Calculated properties

## octafluorocyclobutane adsorbed on TiN(111), with a full layer of NH in the places of the next N, 1.08 intact molecules per nm²
rev-vdW-DF2 results
remark: not checked against measurements; an idealized termination
adsorption energy (negative if bound): -0.28 eV